Computed values

| Crystal | Space group | Case | Method | Remark | Result |
|---|---|---|---|---|---|
| orthorhombic Al4 N1 P2 Sb1 | Ima2, #46 | - | AM05 | doubtful: it includes the strain energy of another functional's geometry | configurational energy relative to the ordered Pm structure containing 46% unlike pairs 10.21 meV per atom |
| rhombohedral ordered Si$_{3.5}$Ge$_{0.5}$C$_3$ | R3m, #160 | under 1 GPa | GFN1-xTB (tight binding) | - | average volume per atom 13.0 Å^3/atom |